| Crystal | Symmetry | System | Theory | Shortest sulfur-titanium distance [Å] | Shortest sulfur-silicon distance [Å] | S–vacancy distance (vacancy on the nearest ideal Si site) [Å] |
|---|---|---|---|---|---|---|
| titanium silicide Ti₅Si₃ | P6₃/mcm | S at a vacancy trap on the Si sublattice, S coordinated by 9 Ti and 2 Si | r2SCAN meta-GGA | 2.50 | 3.16 | 0.08 |